| formula | symmetry | case | method | computed energy gap [eV] |
|---|---|---|---|---|
| C8H8N18O8 | P-1 | +2% biaxial strain in the (001) plane | rVV10 | 1.46 |
| Zn2Cd3S3Te2 | I-4m2 | - | HSE06 | 1.56 |